Computed values

With r²SCAN+rVV10, we obtain for InSbSe (space group P-3m1) a formation energy from the elements of -0.41 eV atom⁻¹. With DFT-LDA, we obtain for trigonal CaSiBr (space group #164) a formation energy from the elements of -1.22 eV atom⁻¹. Calculations on monoclinic ZrSnSe<sub>4</sub> (space group #10) with r²SCAN+rVV10 yield a formation energy from the elements of -0.94 eV atom⁻¹. With rev-vdW-DF2, we obtain for tetragonal NaZn<sub>2</sub>As<sub>2</sub> (space group #139) a formation energy from the elements of -0.24 eV atom⁻¹.